First-principles data

La5CoBi2 (Pbam) / r²SCAN+rVV10 / La 5d orbital occupancy per atom 2.2 / E_F-referenced center of mass of the occupied La 5d partial DOS -1.66 eV / La 4f orbital occupancy per atom 0.2 / E_F-referenced center of mass of the occupied La 4f partial DOS -1.49 eV / Co 3d orbital occupancy per atom 7.8 / E_F-referenced center of mass of the occupied Co 3d partial DOS -1.84 eV
LiMg2RuH7 (P63/mmc) / r2SCAN / Ru 4d orbital occupancy per atom 7.9 / occupied Ru 4d band center relative to the valence band maximum -1.25 eV / H 1s orbital occupancy per atom 1.4 / occupied H 1s band center relative to the valence band maximum -2.87 eV
HfTi2Te (Pnma) / r2SCAN / Te 5p orbital occupancy per atom 4.3 / E_F-referenced center of mass of the occupied Te 5p partial DOS -5.52 eV
CuNb3Se6 (P63/mcm) / r2SCAN / Cu 3d orbital occupancy per atom 9.7 / E_F-referenced center of mass of the occupied Cu 3d partial DOS -2.30 eV / Nb 4d orbital occupancy per atom 4.2 / E_F-referenced center of mass of the occupied Nb 4d partial DOS -2.69 eV / Se 4p orbital occupancy per atom 4.4 / E_F-referenced center of mass of the occupied Se 4p partial DOS -3.40 eV
LaSc8 (I4/mmm) / r2SCAN / La 5d orbital occupancy per atom 3.0 / E_F-referenced center of mass of the occupied La 5d partial DOS -1.15 eV / La 4f orbital occupancy per atom 0.1 / E_F-referenced center of mass of the occupied La 4f partial DOS -0.52 eV / Sc 3d orbital occupancy per atom 1.8 / E_F-referenced center of mass of the occupied Sc 3d partial DOS -0.89 eV
ZrTiZnAl (P4mm) / r2SCAN / Zr 4d orbital occupancy per atom 3.4 / E_F-referenced center of mass of the occupied Zr 4d partial DOS -1.74 eV / Ti 3d orbital occupancy per atom 3.0 / E_F-referenced center of mass of the occupied Ti 3d partial DOS -1.57 eV / Zn 3d orbital occupancy per atom 9.9 / E_F-referenced center of mass of the occupied Zn 3d partial DOS -7.26 eV
YBi12O20 (I23) / r2SCAN / Y 4d orbital occupancy per atom 1.2 / E_F-referenced center of mass of the occupied Y 4d partial DOS -2.64 eV / Bi 6s orbital occupancy per atom 1.7 / E_F-referenced center of mass of the occupied Bi 6s partial DOS -8.16 eV / Bi 6p orbital occupancy per atom 1.4 / E_F-referenced center of mass of the occupied Bi 6p partial DOS -3.39 eV
CsPdRhF6 (Imma) / r2SCAN / F 2p orbital occupancy per atom 5.6 / occupied F 2p band center relative to the valence band maximum -4.51 eV
HfGeTe3 (Pnma) / r²SCAN+rVV10 / Hf 5d orbital occupancy per atom 2.8 / Ge 4s orbital occupancy per atom 1.9 / occupied Ge 4s band center relative to the valence band maximum -7.44 eV / Ge 4p orbital occupancy per atom 2.1 / Te 5s orbital occupancy per atom 1.8 / occupied Te 5s band center relative to the valence band maximum -11.25 eV
NiTh5Se4 (I4/m) / r²SCAN+rVV10 / Ni 3d orbital occupancy per atom 8.7 / E_F-referenced center of mass of the occupied Ni 3d partial DOS -2.58 eV / Th 6d orbital occupancy per atom 2.8 / E_F-referenced center of mass of the occupied Th 6d partial DOS -2.87 eV / Th 5f orbital occupancy per atom 0.5 / E_F-referenced center of mass of the occupied Th 5f partial DOS -1.98 eV
KThSb2Se6 (P21/c) / r²SCAN+rVV10 / K 3p orbital occupancy per atom 6.0 / occupied K 3p band center relative to the valence band maximum -13.96 eV / Th 6d orbital occupancy per atom 2.3 / Th 5f orbital occupancy per atom 0.6 / occupied Th 5f band center relative to the valence band maximum -2.06 eV / Sb 5s orbital occupancy per atom 1.9
AmBr2F (Cm) / r²SCAN+rVV10 / Am 6d orbital occupancy per atom 1.2 / occupied Am 6d band center relative to the valence band maximum -3.11 eV / Am 5f orbital occupancy per atom 6.2 / occupied Am 5f band center relative to the valence band maximum -0.63 eV / Br 4p orbital occupancy per atom 5.3 / occupied Br 4p band center relative to the valence band maximum -1.72 eV
C10H8N2S2 (C2221) / r²SCAN+rVV10 / S 3p orbital occupancy per atom 3.9 / occupied S 3p band center relative to the valence band maximum -2.85 eV
MgNi2Pt9 (P4/mmm) / r2SCAN / Ni 3d orbital occupancy per atom 8.7 / E_F-referenced center of mass of the occupied Ni 3d partial DOS -1.92 eV / Pt 5d orbital occupancy per atom 9.0 / E_F-referenced center of mass of the occupied Pt 5d partial DOS -3.55 eV
C4H20I8N2O4Sb2 (P21/c) / r²SCAN+rVV10 / I 5p orbital occupancy per atom 5.3 / occupied I 5p band center relative to the valence band maximum -1.92 eV
Y3MnGa3Ge2 (P-62m) / r2SCAN / Y 4d orbital occupancy per atom 2.2 / E_F-referenced center of mass of the occupied Y 4d partial DOS -2.69 eV / Mn 3d orbital occupancy per atom 5.7 / E_F-referenced center of mass of the occupied Mn 3d partial DOS -2.98 eV / Ga 4s orbital occupancy per atom 1.1 / E_F-referenced center of mass of the occupied Ga 4s partial DOS -6.82 eV
CoFeS4 (P21/c) / r2SCAN / Co 3d orbital occupancy per atom 7.7 / E_F-referenced center of mass of the occupied Co 3d partial DOS -2.18 eV / Fe 3d orbital occupancy per atom 6.9 / E_F-referenced center of mass of the occupied Fe 3d partial DOS -2.09 eV / S 3p orbital occupancy per atom 4.3 / E_F-referenced center of mass of the occupied S 3p partial DOS -5.41 eV
Ba6RhPdIn (P312) / r2SCAN / In 5s orbital occupancy per atom 1.8 / E_F-referenced center of mass of the occupied In 5s partial DOS -5.07 eV / In 5p orbital occupancy per atom 3.1 / E_F-referenced center of mass of the occupied In 5p partial DOS -0.79 eV
K7BaLu2B15O30 (R32) / r2SCAN / Lu 4f orbital occupancy per atom 14 / occupied Lu 4f band center relative to the valence band maximum -1.24 eV / B 2p orbital occupancy per atom 1.1 / occupied B 2p band center relative to the valence band maximum -4.66 eV / O 2p orbital occupancy per atom 5.0 / occupied O 2p band center relative to the valence band maximum -2.62 eV
FeV(PO4)2F2 (P-1) / r²SCAN+U / O 2p orbital occupancy per atom 5.0 / occupied O 2p band center relative to the valence band maximum -2.96 eV / F 2p orbital occupancy per atom 5.5 / occupied F 2p band center relative to the valence band maximum -4.08 eV
AuBiSb2 (C2/m) / r²SCAN+rVV10 / Sb 5s orbital occupancy per atom 1.7 / E_F-referenced center of mass of the occupied Sb 5s partial DOS -9.40 eV / Sb 5p orbital occupancy per atom 3.3 / E_F-referenced center of mass of the occupied Sb 5p partial DOS -3.44 eV
MgAg4Al2 (I4/mmm) / r2SCAN / Ag 4d orbital occupancy per atom 9.8 / E_F-referenced center of mass of the occupied Ag 4d partial DOS -5.66 eV / Al 3p orbital occupancy per atom 2.9 / E_F-referenced center of mass of the occupied Al 3p partial DOS -3.55 eV
Mg5Au (Cmcm) / r2SCAN / Au 5d orbital occupancy per atom 9.8 / E_F-referenced center of mass of the occupied Au 5d partial DOS -5.25 eV
Na3VO3S (R3c) / r2SCAN / V 3d orbital occupancy per atom 3.1 / occupied V 3d band center relative to the valence band maximum -3.09 eV / O 2p orbital occupancy per atom 4.9 / occupied O 2p band center relative to the valence band maximum -2.32 eV / S 3p orbital occupancy per atom 5.0 / occupied S 3p band center relative to the valence band maximum -0.66 eV
Sr3Pt2Ga9 (Immm) / r2SCAN / Pt 5d orbital occupancy per atom 9.0 / E_F-referenced center of mass of the occupied Pt 5d partial DOS -3.60 eV / Ga 4s orbital occupancy per atom 1.2 / E_F-referenced center of mass of the occupied Ga 4s partial DOS -6.43 eV / Ga 4p orbital occupancy per atom 2.3 / E_F-referenced center of mass of the occupied Ga 4p partial DOS -3.17 eV
V5ZnAl4 (P4/mmm) / r2SCAN / V 3d orbital occupancy per atom 4.0 / E_F-referenced center of mass of the occupied V 3d partial DOS -1.79 eV / Zn 3d orbital occupancy per atom 9.9 / E_F-referenced center of mass of the occupied Zn 3d partial DOS -7.47 eV / Al 3p orbital occupancy per atom 2.4 / E_F-referenced center of mass of the occupied Al 3p partial DOS -3.68 eV
La2Mg4RhPd (Amm2) / r2SCAN / Pd 4d orbital occupancy per atom 9.5 / E_F-referenced center of mass of the occupied Pd 4d partial DOS -3.37 eV
AgHfGe2O7 (C2) / r2SCAN / Ag 4d orbital occupancy per atom 9.4 / occupied Ag 4d band center relative to the valence band maximum -2.43 eV / Hf 5d orbital occupancy per atom 1.7 / occupied Hf 5d band center relative to the valence band maximum -3.52 eV / Ge 4s orbital occupancy per atom 0.5 / occupied Ge 4s band center relative to the valence band maximum -7.47 eV
C6H11N2O4P (C2221) / r²SCAN+rVV10 / C 2p orbital occupancy per atom 2.6 / occupied C 2p band center relative to the valence band maximum -4.80 eV / H 1s orbital occupancy per atom 0.7 / occupied H 1s band center relative to the valence band maximum -4.98 eV / P 3p orbital occupancy per atom 1.8 / occupied P 3p band center relative to the valence band maximum -6.41 eV
La3BC2F2 (Pnma) / r2SCAN / C 2p orbital occupancy per atom 3.0 / E_F-referenced center of mass of the occupied C 2p partial DOS -2.91 eV / F 2p orbital occupancy per atom 5.5 / E_F-referenced center of mass of the occupied F 2p partial DOS -7.47 eV
RbAgCmTe3 (Cmcm) / r²SCAN+rVV10 / Rb 4p orbital occupancy per atom 6.0 / E_F-referenced center of mass of the occupied Rb 4p partial DOS -10.85 eV / Ag 4d orbital occupancy per atom 9.8 / E_F-referenced center of mass of the occupied Ag 4d partial DOS -3.99 eV / number of electrons in occupied 6d states per curium atom 2.1 / number of electrons in occupied 5f states per curium atom 7.1
AgAuTe (C2/m) / r²SCAN+rVV10 / Ag 4d orbital occupancy per atom 9.9 / E_F-referenced center of mass of the occupied Ag 4d partial DOS -4.30 eV / Au 5d orbital occupancy per atom 9.7 / E_F-referenced center of mass of the occupied Au 5d partial DOS -4.10 eV / Te 5s orbital occupancy per atom 1.9 / E_F-referenced center of mass of the occupied Te 5s partial DOS -11.43 eV